Simulation summary

Crystal  Space group  Method  Result
Zn3Se2S  Cc  HSE06  calculated electronic band gap 2.74 eV
Pb$_{2}$RhLi  Cmcm  r2SCAN  density 10.01 g/cm³; cohesive energy 3.35 eV/atom; electronic DOS g(E$_{F}$) 0.53 per eV per atom
(111) cubic Ta$_{2}$N$_{3}$ surface  -  r2SCAN  WF 3.89 eV
Cu$_{5}$CoSc$_{6}$  Immm  r2SCAN  density 5.34 g/cm³; energy relative to competing phases 11 meV atom⁻¹; cohesive energy 4.30 eV/atom; electronic DOS g(E$_{F}$) 0.64 per eV per atom